Simulation summary

an isolated pair of neutral Ca and V atoms, lowest electronic state found by scalar-relativistic r2SCAN → energy difference ΔE between the second-lowest and lowest electronic configurations found at a separation of 0.3 Å 0.81 eV, energy difference ΔE between the second-lowest and lowest electronic configurations found at a separation of 0.7 Å 0.53 eV, energy difference ΔE between the second-lowest and lowest electronic configurations found at a separation of 0.8 Å 0.15 eV, energy difference ΔE between the second-lowest and lowest electronic configurations found at a separation of 0.9 Å 0.73 eV, energy difference ΔE between the second-lowest and lowest electronic configurations found at a separation of 1 Å 0.02 eV, energy difference ΔE between the second-lowest and lowest electronic configurations found at a separation of 1.1 Å 0.36 eV
a-SiO₂ (4.1 OH/nm²), RuO4 adsorbed on a full inhibitor layer of pivalic acid (bound by tBuCOOH + OH* → C5H9O2* + H2O; 2.8 per nm²), surface cell area 1.45 nm² by rev-vdW-DF2//r2SCAN+rVV10 (remark: not checked against measurements; one patch of a glass that a learned potential made; the slab has a lower form) → energy of molecular adsorption, with negative values meaning bound -0.45 eV
face-centred cubic iridium (111) surface carrying one silicon adatom per surface cell, lateral cell area of 102 Å² by LAK + Boltzmann transport (remark: the same calculation in r2SCAN missed its lab check) → fraction of drift momentum lost in surface scattering, 1 - p (0 if specular) 0.676, dρ/d(1/t) per surface in the thick-film limit 4.00 μΩ cm nm, σd (diffuse scattering, per defect) 20.3 Å², surface-defect resistivity increase times thickness, referred to the clean surface, per 1 nm⁻² of defects 1.20 μΩ cm nm
N dangling bond (backed by two Al and one Ga) near the interface of Si₃N₄ on the polar faces of Al₀.₂₅Ga₀.₇₅N, 0.8 Å into the Al0.25Ga0.75N from interface 2, the N face, (000-1), of Al0.25Ga0.75N against Si3N4, total charge +1, reaction: N-H + H on an anion → bare N + H2 by HISS (remark: one path at one site in one model; not checked against measurements) → energy of the initial configuration referenced to the lone neutral dangling bond, a free H₂ molecule and a hole at the Al₀.₂₅Ga₀.₇₅N VBM -6.50 eV